| compound | case | functional | remark | Si 2p binding energy shift relative to the average inside the Si layer [eV] |
|---|---|---|---|---|
| Si(001)/nitrided SiO2/HfO2 stack | Si atom (bonded to 1 H at 1.48 Å, 1 O at 1.66 Å and 2 Si at 2.35 to 2.36 Å; 0.4 Å into the Si from the Si/SiO2 interface at the channel's upper face) in a stack | HSE06 ΔSCF | atoms' shifts narrowly missed their lab check; one small model of the interface; the frozen core made Si's shifts 12% too large in test molecules | 1.06 |